DFT results

Q: What does WC give for antifluorite Li2Se [Fm-3m] (at 8 GPa)?
A: The harmonic mean of the directional hole effective masses is 0.515 mₑ.

Q: What does PBE+D3 give for c-boron nitride?
A: The harmonic mean of the directional hole effective masses is 0.523 mₑ.

Task: estimate the PBEsol result for InBN2 [P-4m2, no. 115].
Answer: harmonic mean of the directional hole effective masses 0.302 mₑ, polycrystalline shear modulus in the Voigt-Reuss-Hill approximation 114.1 GPa, VRH Young's modulus 291.7 GPa, elastic stiffness constant C11 398.5 GPa and elastic stiffness constant C12 73.12 GPa

Task: estimate the vdW-DF-cx result for cubic SrF2 [Fm-3m].
Answer: harmonic mean of the directional hole effective masses 2.132 mₑ

Q: What does PBEsol give for B1 burnt lime (P = 4 GPa)?
A: The harmonic mean of the directional hole effective masses is 0.814 mₑ, the polycrystalline shear modulus in the Voigt-Reuss-Hill approximation is 86.32 GPa, the VRH Young's modulus is 212.9 GPa, the elastic stiffness constant C11 is 268.0 GPa and the elastic stiffness constant C12 is 65.63 GPa.
Experimentally, CaO (Fm-3m) at ambient pressure has a Young's modulus of 200 GPa (ceramic) and a C11 of 222 GPa (298 K). Experimentally, CaO (lime, Fm-3m) at ambient pressure has a shear modulus of 81.2 GPa (298 K, isotropic average) and a C12 of 60 GPa (single crystal, 298 K).

Task: estimate the PBEsol result for zinc blende aluminium arsenide [F-43m, no. 216] (+1% uniaxial strain parallel to [001]).
Answer: harmonic mean of the directional hole effective masses 0.227 mₑ, polycrystalline shear modulus in the Voigt-Reuss-Hill approximation 39.52 GPa, VRH Young's modulus 100.1 GPa, energy relative to the unstrained structure 0.510 meV/atom and uniaxial stress σ (positive in tension) 0.737 GPa
Measurements on unstrained AlAs (F-43m) find a shear modulus of 44 GPa and a Young's modulus of 116 GPa.

Q: What does RPBE give for β-carborundum?
A: The harmonic mean of the directional hole effective masses is 0.487 mₑ.
Measurements on SiC (F-43m) find a hole mass of 0.45 m_e (3C).

Q: What does PBEsol give for Mg2ZnO3 [I4/mmm] (+2.25% biaxial strain in the (001) plane, other dimensions held)?
A: The harmonic mean of the directional hole effective masses is 0.882 mₑ, the energy relative to the unstrained structure is 9.718 meV/atom and the average in-plane normal stress (+ tensile, − compressive) is 7.559 GPa.

Q: What does PBEsol give for InAlN2 [R3m, no. 160] ((0001) biaxial strain, ε = +0.8%)?
A: The harmonic mean of the directional hole effective masses is 0.327 mₑ, the energy relative to the unstrained structure is 1.700 meV/atom and the average in-plane normal stress (+ tensile, − compressive) is 2.630 GPa.

Q: What does mBJ give for CdCSe3 [R-3c, no. 167] (remark: doubtful)?
A: The harmonic mean of the directional hole effective masses is 0.913 mₑ.

Q: What does PBEsol give for Na2Te [Fm-3m] (-1.6% biaxial strain in the (001) plane)?
A: The harmonic mean of the directional hole effective masses is 0.612 mₑ, the energy relative to the unstrained structure is 2.596 meV/atom and the average in-plane normal stress (+ tensile, − compressive) is -0.623 GPa.

Q: What does PBEsol give for Ba3Al3SiGe2H3 [R3, no. 146]?
A: The harmonic mean of the directional hole effective masses is 0.664 mₑ, the polycrystalline shear modulus in the Voigt-Reuss-Hill approximation is 40.54 GPa, the VRH Young's modulus is 96.43 GPa, the highest phonon frequency at q = 0 for the cell used in the calculation is 1244 cm^-1, the BaAlGeH–BaAlSiH mixing energy (P3m1 endmembers as reference) is -0.055 meV/atom and the Poisson's ratio (Voigt–Reuss–Hill average) is 0.189.